Computed values

hydroxylated monoclinic HfO$_2$($\bar{1}$11) surface (2.3 terminal OH/nm², 2.3 bridging OH/nm²), Cl atom (in Cl3Si; bonded to Si, and to Hf of the surface; one of 2 alike) of reacted SiCl4 (split into Cl3Si (on Hf and O) and Cl (on Hf)), coverage = 0.76/nm2
functional: HSE06 ΔSCF on r2SCAN+rVV10 geometries
remark: its lab check passed, but had no case like this; other products may be lower
Cl 2p3/2 core-electron binding energy (CEBE) from the adsorbate-free substrate's vacuum level on a scale anchored to one measured line: 204.79 eV

α-cristobalite SiO$_2$(101) slab with single (Q3) silanols at a coverage of 4.9 nm⁻², Cl atom (in CH3Cl2HfO; bonded to Hf; Cl-Hf 2.34 Å) of the adsorbed product of the step O-HfCl3* + MeOH → O-HfCl2(OMe)* + HCl (earlier: HfCl4 binds at O-H and loses Cl as HCl), coverage = 0.61/nm2
functional: HSE06 ΔSCF on r2SCAN+rVV10 geometries
remark: its lab check passed, but had no case like this; the product may have lower forms
Cl 2p3/2 core-electron binding energy (CEBE) from the adsorbate-free substrate's vacuum level on a scale anchored to one measured line: 204.46 eV